First-principles data

Within revPBE, monoclinic hafnium oxide (010) (P2$_{1}$/c) (5.2 Å thin film) (remark: doubtful: it includes the strain energy of another functional's geometry) is found to have a surface energy of 2.29 J/m².

M-type lutetium tantalate (010) (C2/c) (16.3 Å thin film) was studied in PBE, where its ionization energy equals 7.17 eV.

Ru2 Si3 W1 Zr3 (010) (Amm2) (11.8 Å thin film) was studied in r²SCAN, where its density of states within about 0.2 eV of the Fermi level equals 0.566 states/eV per atom.

A sheet of HfZrS2Se2 was studied in PBE, where its ionization energy equals 5.69 eV.

Within PET-OMat-S (machine-learned potential), ordered Ga$_{0.5}$Al$_{0.5}$B$_{2}$As$_{3}$ (Cm) is found to have a formation energy of 0.01 eV per atom.

Within PBEsol, neutral Vac$_{Ti}$ (site 1 of 3) in C1 N2 Ti3 (P$\bar{3}$m1) (supercell size: 48 atoms, reference: pure elements) is found to have a formation energy of 4.09 eV.

Within PBEsol, As1 Br1 Ca2 (P3m1) is found to have a volume of 30.8 Å³ per atom.

Within PBE, neutral Vac$_{As}$ (site 1 of 5) in ordered In$_{0.4}$Al$_{0.6}$As (Cm) (30-atom host supercell) (remark: doubtful) is found to have a net spin moment of the cell of 0.333 μB and a largest spin moment on one atom of 0.114 μB.

A two-dimensional structure of Cl2 N2 Sn1 Zr1 (C2/m) (2-layer) was studied in PBE+D3(BJ), where its ionization energy equals 7.05 eV.

Within MACE-MPA-0+D3(BJ) (machine-learned potential), La1 Mg2 O6 Ta1 (11$\bar{2}$0) (R$\bar{3}$) (5.6 Å thin film) is found to have a surface energy of 1.13 J/m².

Within MACE-MPA-0 (machine-learned potential), neutral Vac$_{As}$ in ordered Ga$_{0.5}$Al$_{0.5}$As$_{0.5}$Sb$_{0.5}$ (R3m) (supercell size: 28 atoms, reference: pure elements) is found to have a formation energy of 2.41 eV.

S2 Se1 Zn3 (Imm2) was studied in LDA, where its volume equals 19.4 Å³ per atom.